DFT results

monoclinic BaO6Sr5(010) surface [No. 12], 16.5 Å thick | DFT-PBEsol | specific surface energy 1.29 J m⁻²
BaMn2PAs [I4mm], (100) surface, 3.8 Å film | DFT-PBEsol | specific surface energy 1.29 J m⁻²